First-principles data

According to PET-OMat-S (machine-learned potential), monoclinic Y4CNS2 (P2/m) has a cell volume per atom of 18.3 A^3/atom.
According to r2SCAN, rhombohedral InNiF6 (R-3) (+3% uniaxial strain along [0001]) has a mean lateral strain ε_lat of -1.512 %.
At the HSE06 level, trigonal BaCdCu2P2 (P-3m1) shows an elastic tensor component C44 of 26.90 GPa, a Hill-averaged Poisson ratio of 0.316, a speed of sound (longitudinal, polycrystalline) of 4.363 km/s, a polycrystalline transverse sound velocity of 2.264 km/s and a Debye temperature (elastic) of 280.2 K.
At the optB88-vdW level, monoclinic HfTi2S3Se2Te (Cm) shows a computed E_gap of 0.00 eV.
According to mBEEF, cubic HfAuCu4 (F-43m) (+2% biaxial strain in the (001) plane) has an average DOS within approximately ±0.2 eV of the Fermi level of 0.494 states/eV per atom.
At the HSE06 level, tetragonal Li2HgBr4 (I-42m) (at 0.5 GPa) shows a computed E_gap of 3.58 eV.
At the PET-MAD-S 1.6 (machine-learned potential) level, hexagonal Ti6ZnSn2 (P-62m) (remark: doubtful: it relaxed to a cell whose proportions differ from the given one's by over 8%) shows a B0 of 105 GPa.
At the LDA level, tetragonal Hf4Si2AsPTe4 (I-42m) shows a computed E_gap of 0.00 eV.
At the PBEsol level, InAl2N3 (P3m1) shows an E_form of -0.88 eV per atom.
At the PBEsol level, tetragonal Rb2MgSiS4 (I-42m) (remark: without LO-TO splitting) shows a highest phonon wavenumber at q = 0 (without LO–TO splitting) of 502 1/cm.
At the r2SCAN level, tetragonal Li2MgPbSe4 (I-4) (remark: without LO-TO splitting) shows a highest phonon wavenumber at q = 0 (without LO–TO splitting) of 341 1/cm.
At the r2SCAN level, tetragonal CuAgIn4 (P4/mmm) (on the lattice of AuAgIn4) (remark: without LO-TO splitting) shows a highest phonon wavenumber at q = 0 (without LO–TO splitting) of 139 1/cm.
According to PBEsol, triclinic Ru3As2P10 (P1) has a cell volume per atom of 15.9 A^3/atom.
At the PBEsol level, orthorhombic Ta7Al (Cmmm) shows a computed E_gap of 0.00 eV.
At the WC level, monoclinic Ca2Cd3Se4Te (Cm) (remark: doubtful: it includes the strain energy of another functional's geometry) shows an enthalpy of mixing ΔH_mix from the I4/m end members Ca5Se4Te and Cd5Se4Te of 14.38 meV atom⁻¹.
At the r2SCAN+SOC level, orthorhombic RuPtAl2 (Pmmm) shows an average DOS within approximately ±0.2 eV of the Fermi level of 0.206 states/eV per atom and an average electron speed at the Fermi level of 7.562 10⁵ m/s.
At the r2SCAN level, orthorhombic Cs4Cd2SnSi (Amm2) (on the lattice of Cs4Zn2SnSi) (remark: without LO-TO splitting) shows a highest phonon wavenumber at q = 0 (without LO–TO splitting) of 305 1/cm.
At the MS-B86bl level, rhombohedral MgHf2C (R3m) shows an average DOS within approximately ±0.2 eV of the Fermi level of 0.581 states/eV per atom, an average electron speed at the Fermi level of 3.427 10⁵ m/s and a relative energy E_rel (reference: P63/mmc structure) of 6.41 meV atom⁻¹.
At the r2SCAN level, cubic Ti6PdSn (Pm-3) shows a speed of sound (longitudinal, polycrystalline) of 5.836 km/s, a polycrystalline transverse sound velocity of 3.133 km/s and a Debye temperature (elastic) of 405.7 K.
At the PBEsol level, orthorhombic SrCaMn4Ge4 (Cmmm) shows a magnetic moment per atom of 0.83 μB/atom.
At the PET-OMAD-S (machine-learned potential) level, tetragonal RuAl2 (I4/mmm) shows a B0 of 166 GPa.
At the PBEsol level, monoclinic VP2 (C2/m) shows an E_form of -0.75 eV per atom.
According to PET-OMat-S (machine-learned potential), rhombohedral CsRbHCl (R3m) (-0.8% biaxial strain in the (0001) plane) has a wavenumber of the lowest-lying optical phonon at the Brillouin zone centre (negative if imaginary) of 45.41 1/cm.
At the LDA level, tetragonal LiInS2 (P-4m2) shows an elastic tensor component C13 of 36.60 GPa, an elastic tensor component C33 of 51.69 GPa, an elastic tensor component C44 of 22.84 GPa, a Hill-averaged Poisson ratio of 0.328, a speed of sound (longitudinal, polycrystalline) of 4.417 km/s and a polycrystalline transverse sound velocity of 2.236 km/s.